Calculations on tetragonal MgIr8 (No. 139) with r²SCAN yield a CIELAB lightness L* of 87, a color coordinate a* of 1, a CIE 1976 b* coordinate of 3 and a CIE 1976 a,b chroma of 3.
With r2SCAN+rVV10 shifted to the HSE06 gap, we obtain for monoclinic Cd2Ge2As3P (No. 5) a theoretical E_onset − E_g of 0.23 eV, an absorption threshold for vertical transitions at α = 10 μm⁻¹ of 2.05 eV, a coefficient of direct absorption for 589 nm light of 14 per μm and a η_max of an ideal 0.5 μm thick solar cell (direct transitions only) of 23.1 %.
With r2SCAN+rVV10 shifted to the HSE06 gap, we obtain for C3H6N4O3 (C2/c) a static refractive index n(0) of 1.69, an electronic dielectric constant of 2.86, a n at 589 nm of 1.71, an optical anisotropy Δn in the long-wavelength limit of 0.322, a birefringence (λ = 589 nm) of 0.342 and an Abbe number V_d of 43.
Calculations on orthorhombic TiCoNiPt (No. 47) with r²SCAN yield a per-atom electron population of the occupied Pt(5d) states of 8.9 and a barycentre of the filled part of the Pt 5d band referenced to the Fermi energy of -4.61 eV.
Calculations on IrSe2 (Pnma) with r²SCAN yield an average Bader volume per Ir atom of 17.5 Å^3 and an average Bader volume per Se atom of 21.0 Å^3.
With r²SCAN, we obtain for KCuPO4·H2O (P21/c) a nearest-neighbour H–O distance of 0.98 angstrom, a nearest-neighbour P–O distance of 1.51 angstrom, a nearest-neighbour Cu–O distance of 1.91 angstrom and a nearest-neighbour K–O distance of 2.69 angstrom.
Calculations on orthorhombic Ca5CrN5 (No. 57) with HSE yield a theoretical smallest direct gap of 1.76 eV.
With r2SCAN+rVV10 shifted to the HSE06 gap, we obtain for hexagonal NaCaSb (No. 189) a static refractive index n(0) of 2.91, an electronic dielectric constant of 8.50, a n at 589 nm of 3.79, an optical anisotropy Δn in the long-wavelength limit of 0.009, a birefringence (λ = 589 nm) of 0.401 and an absorption threshold for vertical transitions at α = 1 μm⁻¹ of 2.07 eV.